First-principles data

crystal & symmetry & case & theory & result \\
\hline
ordered Ge3.5Si3.5C & Cm, monoclinic & neutral H at an interstitial site (H_i), 32 atoms per supercell, pure elements as reference & r²SCAN & E_f 0.2 eV \\
Ca2Ir4ZnGa3 & P-4m2 & neutral H interstitial, 40-atom cell, from the pure elements & r²SCAN+D3(BJ) & E_f -0.2 eV \\
Ge2SnF8 & C2/m & sheet, 2 layers & HSE & calculated minimum vertical band gap 4.823 eV; directional harmonic mean hole mass ⟨1/m_h*⟩⁻¹ 2.498 m0 \\
LuLaO2 & R-3m, rhombohedral & (11-20) surface plane, 5.1 Å thick & SG4 & density of electronic states g(E) within roughly 0.2 eV on either side of the Fermi level 0.606 states/eV per atom \\